Computed values

At the ωB97M-V/SMD//B3LYP-D4 with no outer waters level, the uncharged aqueous species [SnCl2(H2O)] (trigonal pyramidal, singlet) shows a Wiberg bond order from Sn to Cl of 0.70 and a Wiberg bond order from Sn to water of 0.30.